Relaxed structures from a DFT study of these cases:
- a Si vacancy with added 2 H near the interface of Si3N4 on Si(001)
- a Si vacancy near the interface of Si3N4 on Si(001)

They can include metastable forms and reference structures, such as a clean host or a free molecule. Learned potentials proposed many of the starting structures, and made any amorphous part.

A periodic cell (H20N72Si162, charge +1, net moment 1 μB), relaxed in r2SCAN:
254
Lattice="11.5491 0 0 0 11.5491 0 0.5542 0.4135 28.1478" pbc="T T T"
N 6.837 3.543 0.034
Si 6.563 8.96 0.024
N 11.387 5.05 0.114
N 6.559 10.648 0.133
H 0.038 6.034 0.258
N 4.013 3.98 0.447
N 4.144 0.241 0.561
Si 9.717 0.445 0.799
Si 9.745 8.466 0.912
Si 9.907 4.549 0.98
Si 2.46 3.489 1.133
Si 5.609 3.811 1.21
Si 2.535 11.54 1.223
Si 2.808 7.721 1.341
Si 5.627 11.417 1.406
Si 5.213 7.834 1.543
Si 9.951 2.349 2.248
Si 2.108 5.664 2.374
Si 9.757 6.378 2.398
Si 5.867 5.803 2.529
Si 9.641 10.159 2.493
Si 5.968 1.917 2.581
Si 2.153 9.638 2.579
Si 2.254 1.819 2.702
Si 5.703 9.67 2.934
Si 8.013 2.127 3.748
Si 0.162 6.01 3.736
Si 0.192 2.11 3.813
Si 7.862 6.014 3.798
Si 0.092 9.84 3.793
Si 3.952 5.74 3.915
Si 7.816 9.808 3.96
Si 4.127 1.899 4.066
Si 3.827 9.706 4.231
Si 0.152 0.179 5.23
Si 7.913 4.033 5.159
Si 0.159 4.057 5.165
Si 0.145 7.879 5.189
Si 7.883 0.224 5.253
Si 4.025 3.887 5.329
Si 3.934 7.664 5.346
Si 7.834 7.846 5.276
Si 3.989 0.084 5.514
Si 9.794 0.116 6.641
Si 2.051 3.964 6.61
Si 5.995 3.967 6.597
Si 9.805 3.977 6.582
Si 5.911 7.78 6.639
Si 9.783 7.793 6.605
Si 2.003 0.14 6.724
Si 5.995 0.125 6.713
Si 2.007 7.786 6.653
Si 2.03 2.079 8.039
Si 5.95 2.079 8.024
Si 9.789 2.056 8.002
Si 2.041 5.864 8.007
Si 5.938 5.859 8.001
Si 9.785 5.87 8
Si 2.056 9.704 8.019
Si 5.947 9.695 8.015
Si 9.784 9.704 8.005
Si 3.99 5.869 9.347
Si 7.86 2.041 9.391
Si 3.995 2.058 9.366
Si 11.691 2.051 9.419
Si 7.847 5.836 9.371
Si 11.699 5.842 9.392
Si 4.002 9.688 9.361
Si 7.853 9.656 9.391
Si 11.704 9.659 9.399
Si 3.986 3.977 10.749
Si 3.996 11.629 10.677
Si 7.8 11.621 10.698
Si 11.724 11.616 10.704
Si 7.853 3.947 10.797
Si 11.722 3.965 10.807
Si 7.829 7.72 10.773
Si 11.72 7.731 10.796
Si 3.995 7.758 10.76
Si 9.758 11.618 11.973
Si 5.884 3.91 12.139
Si 9.761 7.692 12.115
Si 2.113 11.602 12.074
Si 5.868 11.573 12.095
Si 2.114 3.969 12.19
Si 9.801 3.989 12.152
Si 2.107 7.721 12.195
Si 5.896 7.689 12.168
Si 9.798 1.97 13.327
Si 9.696 9.694 13.295
Si 2.138 1.97 13.436
Si 5.798 1.945 13.452
Si 5.866 9.633 13.493
Si 2.081 9.697 13.483
Si 5.909 5.768 13.606
Si 9.831 5.862 13.633
Si 2.172 5.835 13.691
Si 7.831 1.933 14.574
Si 11.567 9.765 14.636
Si 11.726 1.969 14.672
Si 7.86 9.66 14.739
Si 3.932 1.887 14.982
Si 7.85 5.753 14.96
Si 3.973 9.574 14.953
Si 11.784 5.93 15.064
Si 4.102 5.694 15.185
Si 11.528 11.645 16.047
Si 7.804 11.653 15.98
Si 7.874 3.66 16.111
Si 11.716 3.78 16.127
Si 7.941 7.778 16.166
Si 11.744 8.089 16.249
Si 3.876 11.466 16.355
Si 4.299 7.694 16.521
H 2.379 8.788 16.526
Si 4.006 3.649 16.607
N 1.562 8.968 17.129
Si 9.807 3.137 17.332
H 9.568 9.752 17.296
Si 9.632 0.643 17.357
Si 9.786 8.267 17.444
Si 1.709 10.821 17.387
Si 6.005 11.591 17.488
Si 6.242 8.403 17.608
Si 6.181 3.145 17.68
Si 1.826 3.422 17.753
H 0.734 7.072 18.137
N 3.532 7.457 18.096
N 6.25 10.043 18.258
H 2.485 1.289 18.502
N 6.281 1.482 18.501
N 1.687 1.9 18.64
Si 1.938 7.787 18.723
N 9.808 4.055 18.879
N 6.664 4.281 18.947
N 1.316 4.648 18.893
N 6.11 7.321 18.954
H 6.946 10.082 19.014
N 4.101 5.145 19.398
Si 4.534 6.833 19.386
H 6.929 7.013 19.46
Si 9.968 11.168 19.484
N 11.188 9.881 19.629
Si 8.237 4.085 19.676
Si 11.347 4.389 19.745
Si 9.85 8.735 19.724
Si 1.292 10.402 19.689
N 2.312 9.11 19.907
Si 0.77 1.514 20.102
Si 2.472 5.187 20.1
N 10.677 0.948 20.234
Si 6.435 1.709 20.248
Si 5.384 4.318 20.19
N 1.88 6.774 20.233
N 8.774 10.116 20.183
H 10.022 1.716 20.352
N 7.85 2.637 20.634
N 5.117 2.738 20.705
N 0.443 3.06 20.656
N 1.594 11.69 20.831
H 3.966 10.337 20.901
N 9.195 7.789 21.021
N 8.385 5.082 21.093
N 4.256 7.289 21.117
H 6.047 8.672 21.148
Si 2.673 7.987 21.164
N 10.982 5.224 21.262
N 6.022 0.629 21.552
Si 8.3 9.259 21.636
N 2.939 4.653 21.729
N 5.731 5.138 21.682
H 6.525 5.766 21.687
Si 9.574 6.205 21.698
N 6.583 9.289 21.757
N 3.982 10.546 21.902
Si 8.289 3.629 22.006
Si 11.229 3.619 22.041
Si 4.899 1.869 22.174
Si 4.247 5.85 22.165
Si 2.66 11.645 22.222
N 3.173 1.744 22.333
Si 5.689 10.653 22.313
N 9.789 2.872 22.4
H 11.45 8.881 22.425
Si 2.483 3.292 22.745
N 2.305 8.291 22.779
H 11.002 11.653 22.793
N 11.227 8.026 22.922
N 0.816 3.159 23.193
N 8.933 9.584 23.253
N 9.282 6.442 23.439
N 7.964 3.845 23.719
Si 1.104 7.539 23.7
N 5.436 2.09 23.831
Si 9.793 8.117 23.816
N 2.103 10.988 23.765
N 10.88 11.576 23.803
N 8.225 1.002 23.874
Si 9.108 2.473 23.912
N 4.19 6.087 23.888
N 1.361 5.915 24.012
N 6.05 10.891 24.018
Si 2.651 9.36 24.102
H 4.385 7.966 24.189
Si 9.22 11.13 24.183
N 3.095 3.657 24.296
Si 6.588 0.943 24.459
H 0.572 5.45 24.453
Si 8.367 5.359 24.488
N 4.26 8.909 24.557
Si 2.803 5.32 24.711
Si 0.798 11.626 24.75
Si 11.993 2.84 24.811
N 7.027 6.348 24.884
Si 4.436 2.878 25.038
Si 5.46 5.728 24.991
N 10.29 2.573 25.069
N 1.4 8.537 25.106
Si 5.506 9.816 25.249
N 1.283 1.572 25.518
N 10.116 8.441 25.522
N 5.207 4.222 25.764
N 11.94 4.188 25.87
N 8.817 10.877 25.864
N 9.089 4.917 26.025
N 11.922 10.759 26.112
N 6.574 1.049 26.208
Si 10.313 3.785 26.241
Si 11.704 9.075 26.158
N 3.913 1.8 26.297
N 6.981 8.874 26.28
Si 8.831 9.256 26.335
Si 6.756 7.116 26.442
N 2.788 5.412 26.465
N 4.721 10.617 26.503
N 5.164 6.597 26.557
Si 2.293 1.773 26.925
H 3.959 10.108 26.93
Si 7.996 0.412 27.039
Si 5.015 0.679 26.977
Si 1.404 4.639 27.143
Si 4.418 5.131 27.051
H 10.291 3.298 27.626
Si 8.552 5.102 27.686
N 7.757 6.601 27.702
Si 12.009 11.084 27.792
N 9.033 1.341 27.926
N 2.038 3.236 27.922
N 8.854 9.012 28.044
N 11.629 9.248 27.957
N 2.028 11.929 27.98
H 7.731 2.989 28.122
H 8.366 7.324 28.077
H 2.97 8.294 28.059

A periodic cell (H20N72Si162, charge +1, net moment 1 μB), relaxed in r2SCAN:
254
Lattice="11.5491 0 0 0 11.5491 0 0.5542 0.4135 28.1478" pbc="T T T"
N 6.833 3.531 0.026
Si 6.565 8.951 0.043
N 11.38 5.049 0.089
N 6.55 10.638 0.126
H 0.057 6.021 0.266
N 4.016 3.978 0.443
N 4.143 0.228 0.554
Si 9.713 0.452 0.799
Si 9.747 8.457 0.931
Si 9.912 4.548 0.987
Si 2.462 3.491 1.139
Si 5.613 3.806 1.211
Si 2.534 11.53 1.226
Si 2.813 7.717 1.345
Si 5.627 11.414 1.409
Si 5.215 7.825 1.554
Si 9.963 2.352 2.232
Si 2.114 5.66 2.372
Si 9.768 6.374 2.389
Si 5.878 5.796 2.531
Si 9.645 10.174 2.477
Si 5.973 1.913 2.578
Si 2.16 9.636 2.58
Si 2.259 1.813 2.694
Si 5.712 9.671 2.935
Si 8.024 2.13 3.737
Si 0.17 6.017 3.738
Si 0.196 2.115 3.808
Si 7.873 6.016 3.797
Si 0.098 9.844 3.792
Si 3.96 5.742 3.913
Si 7.83 9.808 3.957
Si 4.131 1.902 4.062
Si 3.838 9.702 4.234
Si 7.929 4.034 5.15
Si 0.163 0.184 5.221
Si 7.893 0.228 5.242
Si 0.172 4.059 5.155
Si 0.158 7.883 5.184
Si 4.039 3.889 5.323
Si 3.943 7.665 5.348
Si 7.846 7.848 5.273
Si 3.998 0.089 5.506
Si 9.805 0.124 6.635
Si 2.063 3.972 6.603
Si 6.011 3.975 6.588
Si 9.819 3.983 6.577
Si 5.925 7.781 6.642
Si 9.797 7.798 6.605
Si 2.014 0.149 6.718
Si 6.006 0.137 6.704
Si 2.018 7.789 6.654
Si 2.046 2.089 8.032
Si 5.967 2.092 8.016
Si 9.805 2.065 7.996
Si 2.056 5.867 8.006
Si 5.963 5.859 8.006
Si 9.804 5.873 7.998
Si 2.067 9.712 8.011
Si 5.959 9.708 8.005
Si 9.797 9.712 7.999
Si 4.007 5.868 9.345
Si 4.011 2.075 9.359
Si 7.875 2.057 9.386
Si 11.709 2.062 9.416
Si 7.874 5.837 9.383
Si 11.717 5.845 9.394
Si 4.015 9.707 9.353
Si 7.864 9.675 9.382
Si 11.72 9.676 9.393
Si 4.022 7.769 10.739
Si 7.82 11.641 10.693
Si 11.743 11.63 10.703
Si 4.016 11.65 10.671
Si 7.885 3.946 10.818
Si 3.996 3.981 10.762
Si 11.739 3.97 10.816
Si 7.844 7.74 10.763
Si 11.74 7.744 10.786
Si 9.777 11.652 11.97
Si 5.901 3.918 12.143
Si 9.78 7.725 12.098
Si 2.136 11.632 12.07
Si 5.888 11.587 12.087
Si 2.119 3.967 12.21
Si 9.838 3.975 12.186
Si 2.136 7.728 12.169
Si 5.912 7.699 12.158
Si 9.734 9.739 13.289
Si 9.835 1.954 13.394
Si 2.154 9.713 13.45
Si 2.14 1.971 13.481
Si 5.821 1.951 13.453
Si 5.909 9.643 13.482
Si 5.9 5.781 13.605
Si 9.822 5.9 13.605
Si 2.181 5.859 13.685
Si 7.844 1.952 14.587
Si 11.652 9.824 14.553
Si 7.904 9.673 14.732
Si 11.754 1.981 14.782
Si 7.847 5.782 14.941
Si 4.022 9.562 14.94
Si 3.958 1.883 14.983
Si 11.767 6.054 15.006
Si 4.092 5.681 15.199
Si 11.64 3.932 16.046
Si 7.857 11.66 15.975
Si 7.83 3.701 16.101
Si 7.952 7.795 16.163
Si 11.735 8.209 16.191
Si 3.962 11.454 16.338
Si 4.318 7.68 16.525
H 2.397 8.728 16.489
Si 3.967 3.61 16.635
Si 11.833 0.784 16.844
N 1.593 8.962 17.096
Si 9.763 3.235 17.317
H 9.546 9.805 17.326
Si 9.574 0.74 17.443
Si 9.795 8.317 17.423
Si 1.861 10.764 17.373
Si 6.062 11.582 17.487
Si 6.255 8.4 17.613
Si 6.166 3.147 17.683
Si 1.677 3.4 17.662
H 0.719 7.081 18.146
N 3.542 7.452 18.107
N 0.995 1.809 18.249
N 6.261 10.037 18.276
N 6.304 1.479 18.498
Si 1.942 7.734 18.729
N 9.81 4.118 18.875
N 1.343 4.589 18.897
N 6.677 4.279 18.95
N 6.124 7.32 18.966
H 6.961 10.062 19.028
N 4.125 5.134 19.392
Si 4.549 6.824 19.39
H 6.944 7.003 19.464
Si 9.867 11.169 19.501
N 11.154 9.921 19.613
Si 1.277 10.338 19.589
Si 8.245 4.095 19.683
Si 11.348 4.401 19.739
Si 9.84 8.721 19.712
Si 0.522 1.543 19.916
N 2.268 9.065 19.932
Si 2.504 5.146 20.081
Si 6.456 1.702 20.237
Si 5.405 4.313 20.19
N 1.884 6.722 20.231
N 8.734 10.067 20.183
N 10.542 0.888 20.392
H 9.877 1.631 20.617
N 7.87 2.634 20.632
N 0.426 3.033 20.62
N 5.14 2.731 20.703
H 3.966 10.314 20.87
N 1.425 11.661 20.876
N 9.215 7.768 21.021
N 8.398 5.077 21.107
N 4.25 7.271 21.119
H 6.052 8.668 21.122
Si 2.657 7.937 21.175
N 11.003 5.204 21.272
H 0.578 11.42 21.407
N 6.043 0.614 21.541
N 2.956 4.618 21.713
N 5.744 5.131 21.681
H 6.536 5.761 21.699
Si 9.594 6.191 21.713
Si 8.297 9.22 21.65
N 6.578 9.256 21.768
N 3.989 10.542 21.866
Si 8.297 3.623 22.013
Si 11.243 3.597 22.033
Si 4.932 1.861 22.168
Si 4.255 5.83 22.165
N 3.194 1.723 22.291
Si 5.707 10.638 22.306
Si 2.716 11.637 22.268
N 9.799 2.86 22.403
H 11.448 8.865 22.447
Si 2.499 3.272 22.736
H 10.888 0.361 22.846
N 2.299 8.271 22.783
N 11.225 8.002 22.93
N 0.832 3.113 23.17
N 8.933 9.56 23.259
N 9.293 6.422 23.448
N 7.971 3.829 23.721
Si 1.102 7.515 23.711
N 5.441 2.075 23.825
Si 9.795 8.096 23.834
N 2.099 10.97 23.752
N 10.872 11.577 23.809
N 8.231 0.987 23.869
Si 9.11 2.463 23.921
N 4.194 6.068 23.881
N 1.368 5.888 23.999
N 6.051 10.877 24.008
Si 2.65 9.328 24.114
H 4.398 7.958 24.162
Si 9.213 11.109 24.197
N 3.105 3.633 24.282
Si 6.593 0.927 24.462
Si 8.374 5.34 24.502
H 0.587 5.427 24.464
N 4.268 8.897 24.537
Si 2.811 5.298 24.708
Si 12.007 2.831 24.804
Si 0.793 11.623 24.757
N 7.033 6.332 24.881
Si 4.445 2.862 25.043
Si 5.465 5.716 24.991
N 10.306 2.567 25.059
N 1.4 8.519 25.11
Si 5.516 9.797 25.25
N 1.296 1.561 25.508
N 10.117 8.428 25.53
N 5.21 4.21 25.758
N 11.955 4.182 25.85
N 8.811 10.858 25.866
N 9.098 4.894 26.028
N 11.921 10.744 26.103
N 6.573 1.034 26.201
Si 10.33 3.771 26.245
Si 11.703 9.062 26.173
N 3.916 1.786 26.291
N 6.978 8.861 26.271
Si 8.827 9.239 26.348
Si 6.759 7.104 26.443
N 2.794 5.399 26.453
N 5.165 6.587 26.546
N 4.71 10.607 26.483
Si 2.299 1.764 26.932
H 3.984 10.08 26.95
Si 7.994 0.403 27.047
Si 5.016 0.662 26.98
Si 1.407 4.631 27.139
Si 4.422 5.122 27.052
H 10.342 3.272 27.62
Si 8.559 5.084 27.695
N 7.767 6.587 27.691
Si 12.002 11.084 27.793
N 9.034 1.344 27.908
N 2.043 3.23 27.914
N 11.624 9.246 27.957
N 2.031 11.917 27.972
H 7.736 2.979 28.13
H 8.363 7.31 28.085
H 2.981 8.295 28.061
N 8.852 8.999 28.05

A periodic cell (H20N72Si162, charge +1, net moment 1 μB), relaxed in r2SCAN:
254
Lattice="11.5491 0 0 0 11.5491 0 0.5542 0.4135 28.1478" pbc="T T T"
N 6.814 3.537 0.026
Si 6.554 8.958 0.043
N 11.363 5.066 0.098
N 6.534 10.645 0.126
H 0.034 6.039 0.277
N 4.001 3.992 0.438
N 4.128 0.246 0.551
Si 9.7 0.455 0.807
Si 9.744 8.46 0.922
Si 9.896 4.554 0.993
Si 2.448 3.505 1.14
Si 5.597 3.813 1.212
Si 2.521 11.541 1.224
Si 2.807 7.72 1.347
Si 5.61 11.421 1.407
Si 5.208 7.829 1.557
Si 9.953 2.354 2.238
Si 2.106 5.666 2.379
Si 9.759 6.378 2.395
Si 5.869 5.798 2.535
Si 9.64 10.17 2.478
Si 5.962 1.917 2.578
Si 2.154 9.641 2.579
Si 2.25 1.821 2.695
Si 5.702 9.676 2.935
Si 8.014 2.127 3.74
Si 0.162 6.015 3.745
Si 0.189 2.114 3.813
Si 7.865 6.012 3.803
Si 0.093 9.84 3.795
Si 3.954 5.739 3.92
Si 7.824 9.801 3.957
Si 4.123 1.899 4.065
Si 3.831 9.697 4.236
Si 0.16 0.179 5.225
Si 7.891 0.22 5.243
Si 7.925 4.028 5.156
Si 0.17 4.055 5.162
Si 0.155 7.878 5.191
Si 4.037 3.884 5.33
Si 7.841 7.843 5.279
Si 3.94 7.66 5.354
Si 3.995 0.083 5.508
Si 9.803 0.115 6.638
Si 2.062 3.962 6.612
Si 6.01 3.963 6.598
Si 9.816 3.974 6.582
Si 9.794 7.788 6.611
Si 2.012 0.138 6.723
Si 6.004 0.124 6.706
Si 2.017 7.778 6.662
Si 5.923 7.77 6.651
Si 2.05 2.075 8.04
Si 5.971 2.074 8.022
Si 9.807 2.054 8.002
Si 5.966 5.846 8.017
Si 2.059 5.854 8.016
Si 9.804 5.861 8.006
Si 2.069 9.7 8.018
Si 5.96 9.696 8.012
Si 9.798 9.702 8.004
Si 7.879 2.037 9.393
Si 11.713 2.045 9.422
Si 4.017 2.053 9.367
Si 4.012 5.849 9.358
Si 7.879 5.819 9.398
Si 11.719 5.827 9.402
Si 4.018 9.689 9.361
Si 7.866 9.66 9.39
Si 11.722 9.661 9.398
Si 4.026 11.628 10.682
Si 7.834 11.623 10.705
Si 11.751 11.612 10.711
Si 7.886 3.92 10.83
Si 11.746 3.95 10.824
Si 4.008 3.956 10.771
Si 7.85 7.726 10.773
Si 11.743 7.727 10.791
Si 4.028 7.753 10.752
Si 9.792 11.62 11.989
Si 9.788 7.705 12.108
Si 2.143 11.607 12.079
Si 5.904 11.567 12.095
Si 2.132 3.941 12.215
Si 5.906 3.895 12.167
Si 9.842 3.935 12.19
Si 2.137 7.703 12.174
Si 5.922 7.683 12.171
Si 9.765 9.711 13.321
Si 9.857 1.919 13.415
Si 2.151 1.945 13.491
Si 5.828 1.921 13.475
Si 5.927 9.63 13.491
Si 2.161 9.685 13.458
Si 5.902 5.766 13.626
Si 9.819 5.861 13.592
Si 2.191 5.831 13.684
Si 7.86 1.913 14.6
Si 11.682 9.8 14.601
Si 11.78 1.922 14.813
Si 7.926 9.644 14.751
Si 4.032 9.558 14.926
Si 3.956 1.852 15.008
Si 7.859 5.756 14.952
Si 11.761 5.998 14.97
Si 4.091 5.696 15.223
Si 7.88 11.627 15.998
Si 7.835 3.669 16.104
Si 11.641 3.889 16.057
Si 8 7.764 16.184
Si 11.777 8.127 16.18
Si 3.949 11.405 16.361
Si 4.387 7.759 16.474
Si 3.958 3.602 16.64
Si 0.341 0.711 16.88
Si 9.761 3.192 17.33
N 1.452 8.805 17.286
Si 1.843 10.558 17.347
Si 9.858 8.204 17.444
H 9.713 9.712 17.363
Si 9.621 0.683 17.457
H 1.436 6.398 17.456
Si 6.066 11.568 17.492
Si 6.321 8.398 17.612
Si 6.154 3.139 17.672
Si 1.672 3.367 17.687
N 3.701 7.623 18.12
N 1.014 1.771 18.276
Si 2.006 7.478 18.282
N 6.295 10.03 18.294
N 6.293 1.478 18.495
N 9.784 4.107 18.876
N 6.649 4.29 18.937
N 1.314 4.556 18.928
N 6.196 7.337 18.997
H 7.038 10.072 19.006
N 4.09 5.192 19.348
Si 4.615 6.856 19.381
H 3.345 9.333 19.356
H 7.022 6.98 19.455
Si 9.931 11.115 19.52
Si 1.337 10.358 19.598
Si 8.216 4.104 19.68
Si 11.312 4.381 19.746
Si 9.895 8.673 19.735
N 11.236 9.856 19.75
Si 0.519 1.532 19.943
Si 2.457 5.246 20.027
N 1.813 6.905 19.975
N 2.635 9.384 20.085
Si 6.432 1.723 20.228
Si 5.36 4.334 20.156
N 8.772 10.026 20.152
N 10.537 0.866 20.409
H 9.846 1.601 20.576
N 7.844 2.648 20.627
N 11.931 3.023 20.632
N 5.104 2.755 20.678
H 6.115 8.875 20.94
N 1.419 11.707 20.901
N 9.198 7.755 21.031
N 8.371 5.083 21.109
N 4.192 7.27 21.079
Si 2.646 7.985 21.082
H 3.835 10.23 21.111
N 10.986 5.214 21.268
H 0.58 11.433 21.427
N 6.034 0.662 21.547
Si 8.299 9.229 21.637
N 2.871 4.734 21.679
N 5.688 5.154 21.651
H 6.506 5.747 21.697
Si 9.571 6.19 21.722
N 6.577 9.321 21.731
Si 8.272 3.626 22.012
Si 11.209 3.604 22.037
N 4.003 10.642 22.032
Si 4.912 1.9 22.162
Si 4.216 5.869 22.154
N 3.168 1.807 22.281
Si 5.722 10.696 22.334
Si 2.699 11.723 22.31
N 9.77 2.866 22.406
H 11.394 8.873 22.416
Si 2.46 3.347 22.711
N 2.244 8.315 22.692
H 10.857 0.36 22.842
N 11.192 8.012 22.911
N 0.807 3.161 23.174
N 8.912 9.568 23.253
N 9.277 6.423 23.455
N 7.942 3.842 23.721
Si 1.083 7.555 23.677
N 5.413 2.086 23.827
Si 9.772 8.104 23.831
N 2.048 11.029 23.757
N 10.833 11.6 23.813
N 8.21 1.011 23.879
Si 9.089 2.481 23.929
N 4.173 6.112 23.871
N 1.353 5.935 23.998
Si 2.636 9.386 24.04
N 6.083 10.89 24.031
H 4.358 7.976 24.175
Si 9.18 11.124 24.198
N 3.092 3.687 24.253
Si 6.579 0.953 24.479
Si 8.35 5.351 24.506
H 0.567 5.48 24.461
N 4.237 8.928 24.52
Si 2.791 5.342 24.71
Si 11.988 2.868 24.806
Si 0.748 11.657 24.765
N 7.014 6.351 24.879
Si 4.414 2.89 25.03
Si 5.443 5.745 24.984
N 10.289 2.598 25.059
N 1.387 8.573 25.055
Si 5.493 9.814 25.246
N 1.268 1.594 25.513
N 10.105 8.445 25.521
N 5.183 4.236 25.745
N 11.936 4.218 25.851
N 8.787 10.87 25.866
N 9.073 4.909 26.033
N 11.891 10.77 26.108
N 6.557 1.067 26.215
Si 10.313 3.796 26.25
Si 11.696 9.085 26.151
N 3.891 1.814 26.284
N 6.961 8.871 26.275
Si 8.814 9.251 26.346
Si 6.742 7.119 26.445
N 2.775 5.423 26.455
N 5.145 6.609 26.541
N 4.692 10.635 26.474
Si 2.276 1.785 26.934
H 3.944 10.121 26.922
Si 4.994 0.691 26.977
Si 4.405 5.141 27.05
Si 7.977 0.415 27.053
Si 1.389 4.654 27.144
H 10.331 3.284 27.62
Si 8.539 5.094 27.701
N 7.745 6.596 27.696
Si 11.988 11.092 27.798
N 9.024 1.348 27.913
N 2.023 3.251 27.916
N 11.621 9.249 27.944
N 8.843 9.007 28.048
N 2.015 11.932 27.97
H 7.719 2.987 28.13
H 8.342 7.318 28.089
H 2.975 8.293 28.062
